First-principles data

Formula  Symmetry  System  Method  Remark  Substitutional energy [eV]
tetragonal CaSi$_{2}$  -  substitutional Sr on the Ca site, substituted fraction x = 1/18  r²SCAN  -  0.0
La2BiO2  I4/mmm  Ta substituting for Bi, 1 in 5  vdW-DF-cx  doubtful: it includes the strain energy of another functional's geometry  6.1
intermetallic TiNbWCo$_{9}$  No. 38  substitutional Al on the Co site (next to 8 Co, 2 Nb and 2 W), substituted fraction x = 1/18  MS1  doubtful: it includes the strain energy of another functional's geometry  -0.2
scheelite-type YVO$_{4}$  No. 88  substitutional Sb on the Y site, substituted fraction x = 1/4  BLYP  doubtful: it includes the strain energy of another functional's geometry  7.8
Y$_{2}$Ni$_{3}$TiGe$_{4}$ (yttrium nickel titanium germanide)  No. 115  substitutional Pd on the Ni site (8-fold site), substituted fraction x = 1/12  SevenNet-l3i5 (machine-learned potential)  -  -0.6
Sr$_{2}$La$_{2}$O$_{5}$ (strontium lanthanum oxide)  No. 64  substitutional Hf on the La site, substituted fraction x = 1/8  TM  doubtful: it includes the strain energy of another functional's geometry  1.6
Cu2ZnSnSe4  I-42m  Zr substituting for Sn, 1 in 5  r²SCAN+D3(BJ)  -  -2.3
intermetallic ScZr$_{9}$In$_{2}$  No. 123  substitutional Pb on the In site, substituted fraction x = 1/4  GGA-PBEsol  -  0.3
stannite Cu2HgGeS4  I-42m  Si substituting for Hg, 1 in 4  GGA-PBEsol  -  0.5
ordered MgSe$_{0.5}$Te$_{0.5}$  No. 160  substitutional Cl on the Se site, substituted fraction x = 1/16  HSE  -  1.5
Ca$_{2}$ZnNAs  No. 123  substitutional Sn on the As site, substituted fraction x = 1/6  r²SCAN+SOC  -  1.6
K$_{2}$SiP$_{2}$  No. 72  substitutional Al on the Si site, substituted fraction x = 1/6  SCAN+rVV10  doubtful: it includes the strain energy of another functional's geometry  0.1
intermetallic La$_{2}$Rh$_{4}$GaSn$_{3}$  No. 21  substitutional As on the Sn site (4-fold site), substituted fraction x = 1/9  BEEF-vdW  doubtful: it includes the strain energy of another functional's geometry  -0.8
cubic perovskite SrSiO$_{3}$  -  substitutional H on the O site, substituted fraction x = 1/24  DFT-LDA  doubtful: it includes the strain energy of another functional's geometry  6.2
Nb$_{3}$Se$_{4}$ (niobium selenide)  No. 176  substitutional Pd on the Nb site, substituted fraction x = 1/12  SOGGA  doubtful: it includes the strain energy of another functional's geometry  1.8
La$_{6}$GeAs$_{3}$S$_{2}$  No. 2  substitutional P on the As site (site 2 of 2), substituted fraction x = 1/9  HSE  doubtful: it includes the strain energy of another functional's geometry  0.0
Y$_{3}$Se$_{2}$ (yttrium selenide)  No. 164  substitutional Cl on the Se site, substituted fraction x = 1/14  HSE  -  1.2
BaCa2MgSi2O8  P-3  Ga substituting for Si, 1 in 6  r²SCAN+rVV10  doubtful: it includes the strain energy of another functional's geometry  6.4
RbKMg2H6  P4/mmm  Cs substituting for K, 1 in 4  GGA-PBEsol  -  0.3
delta-Pd$_{2}$Al$_{3}$  No. 164  substitutional Y on the Pd site, substituted fraction x = 1/18  MACE-MPA-0 (machine-learned potential)  -  3.0
double perovskite MgLa$_{2}$GeO$_{6}$  -  substitutional Cd on the La site, substituted fraction x = 1/6  MACE-MPA-0 (machine-learned potential)  -  6.6
BeZnGe$_{2}$As$_{4}$  No. 121  substitutional Se on the As site, substituted fraction x = 1/16  GGA-PBEsol  doubtful  -0.2
zinc-blende BeS  F-43m  Si substituting for Be, 1 in 27  HSE  doubtful: it includes the strain energy of another functional's geometry  5.3
In$_{2}$GaAl$_{3}$As$_{6}$ (indium gallium aluminum arsenide)  No. 1  substitutional Si on the Al site (site 2 of 3), substituted fraction x = 1/12  HSE  doubtful: it includes the strain energy of another functional's geometry  2.3
intermetallic Ir$_{2}$Co$_{2}$PtAl$_{5}$  No. 2  substitutional Si on the Al site (next to 6 Al, 3 Co, 4 Ir and 1 Pt), substituted fraction x = 1/15  HSE  -  0.7
Pd2Ge  P31m  Sb substituting for Pd (11-fold site), 1 in 18  PET-OMAD-S (machine-learned potential)  doubtful: it relaxed to a cell whose proportions differ from the given one's by over 8%  1.7
epsilon-Fe$_{5}$Al$_{8}$  -  substitutional Ni on the Al site (11-fold site), substituted fraction x = 1/16  r²SCAN  -  -0.4
MoSi2-type Ti$_{2}$Pd  -  substitutional La on the Ti site, substituted fraction x = 1/18  HSE  -  2.0
ZrMoN$_{2}$ (zirconium molybdenum nitride)  No. 148  substitutional Nb on the Zr site (site 2 of 2), substituted fraction x = 1/12  HSE  -  0.7
Sn$_{2}$S$_{3}$ (tin sulfide)  -  substitutional Sb on the S site (2-fold site) in a sheet, substituted fraction x = 1/18  HSE  doubtful: it includes the strain energy of another functional's geometry  1.7
ZrTiSn2S8  P2/m  Sb substituting for S (next to 2 Sn and 1 Zr), 1 in 16  HSE06+D3(BJ)  -  2.4
Nb$_{3}$Al$_{2}$C (niobium aluminum carbide)  No. 213  substitutional P on the C site, substituted fraction x = 1/4  GGA-PBEsol  -  0.1